First-principles data

r2SCAN+rVV10 predicts that Nb3Ru5Ir4 in Pmmm has a volume of 14.5 Å³/atom.

hybrid DFT (HSE06) gives ZnGaAsS in R3m a lattice constant a of 3.941 Å, a lattice constant c of 19.25 Å, a density of 4.658 g/cm³, a mean distance to the nearest neighbour of 2.383 Å, a shortest distance from As to its first shell of neighbours of 2.417 Å and a longest distance from As to its first shell of neighbours of 2.449 Å.

r2SCAN+D3(BJ) predicts that C₂₆H₁₂Se₈ in P1̄ (remark: without LO-TO splitting) has a top optical phonon of 3237 cm-1.

MACE-MPA-0 (machine-learned potential) predicts that Co₂Pt₃Ni₂ in Cm has an energy of formation of -0.04 eV/atom.

DFT-PBEsol gives CsMnBr₃ in P6₃/mmc (+2% (0001) biaxial strain) (remark: not the ground state) a lattice constant a of 7.695 Å, a lattice constant c of 6.365 Å, a density of 4.350 g/cm³, a mean distance to the nearest neighbour of 2.895 Å, a shortest distance from Mn to its first shell of neighbours of 2.657 Å and a longest distance from Mn to its first shell of neighbours of 2.657 Å. In the lab, unstrained CsMnBr3 (CsNiCl3 type, P63/mmc) shows a = 7.609 Å and a density of 4.3 g/cm³ (298 K, pycnometry).

HSE12 gives WRu₂Zn in P4/mmm an elastic Debye temperature of 408.1 K.

r2SCAN+D3(BJ) predicts that Tl2O in R-3m (+0.75% uniaxial strain along [11-20]) has an energy relative to the unstrained cell of 0.127 meV/atom and a uniaxial stress, positive in tension of 0.311 GPa.

r2SCAN+SOC predicts that Tl₂WBr₆ in Fm3̄m (-2% (111) biaxial strain) has a density of states within about 0.2 eV of the Fermi level of 0.947 states/eV per atom, an energy relative to the unstrained cell of 3.199 meV/atom and a mean in-plane stress, positive in tension of -0.909 GPa.

evGW@r2SCAN gives Pb₃SeTe₂ in Immm a calculated smallest direct gap of 0.826 eV.

TASK gives C11H7N in P21 (at 6 GPa) a calculated band gap of 2.70 eV.

r2SCAN+D3(BJ) predicts that skippenite (Bi2Se2Te) in R-3m (+2.4% uniaxial strain along [0001]) has a median energy of the optical transitions of 2.566 eV, an energy relative to the unstrained cell of 1.343 meV/atom and a uniaxial stress, positive in tension of 0.592 GPa.

DFT (r2SCAN) predicts that ordered Sr₆AgAl₀.₅In₀.₅ in Cmmm has an energy of formation of -0.15 eV/atom.

r2SCAN+D3(BJ) gives C8H6Se2 in P21/c a density of 2.243 g/cm³, a mean distance to the nearest neighbour of 1.216 Å, a lattice constant a of 9.235 Å, a lattice constant b of 5.768 Å, a lattice constant c of 7.850 Å and a β of the conventional cell of 112.9 °.

MACE-MPA-0 (machine-learned potential) predicts that Ba3Ni2O6 in I4/mmm has a bulk modulus of 86 GPa.

PET-OMat-S+D3(BJ) (machine-learned potential) gives Ga₅NPAs₃ in Cm (external pressure of 4 GPa) a volume of 18.7 Å³/atom.

DFT (r2SCAN) predicts that Ag₆Co in R3̄ (remark: doubtful: two programs disagree under PBEsol) has a density of states within about 0.2 eV of the Fermi level of 0.302 states/eV per atom.

PBE0-1/3 predicts that ordered Hg₀.₂Mg₀.₄Zn₀.₄Se₀.₂Te₀.₈ in Cm has a calculated smallest direct gap of 2.238 eV.

hybrid DFT (HSE06) predicts that LiCa5Zn5Sn in Imm2 has a density of states within about 0.4 eV of the Fermi level of 0.452 states/eV per atom.

DFT-PBEsol predicts that Zn₃SeTe₂ in C222 (remark: doubtful) has a hole mass (harmonic mean over directions) of 0.264 m_e.

hybrid DFT (HSE06) predicts that W3Al in P4/mmm has a calculated band gap of 0.00 eV.

hybrid DFT (HSE06) gives LaOs₂Zn₂C in P4/mmm a volume of 15.9 Å³/atom.

SCAN0 predicts that CsMg₃ZnPAs₂ in Pmm2 (-1% (010) biaxial strain) has an onset of strong absorption (10 per μm) of 3.716 eV, a reflectance at 589 nm of 20.94 %, a refractive index at 589 nm of 2.687, an extinction coefficient at 589 nm of 0.000, a refractive index at 193 nm of 2.003 and an extinction coefficient at 193 nm of 2.499.

vdW-DF-C09 predicts that ordered Ir₃Sn₀.₅Ge₀.₅ in P4/nbm has a density of states within about 0.4 eV of the Fermi level of 0.703 states/eV per atom.

DFT (r2SCAN) gives NbAg₂ in P6/mmm (under +2.25% shear between [0001] and [11̄00]) a mean distance to the nearest neighbour of 2.700 Å, a shortest distance from Ag to its first shell of neighbours of 2.700 Å and a longest distance from Ag to its first shell of neighbours of 3.053 Å.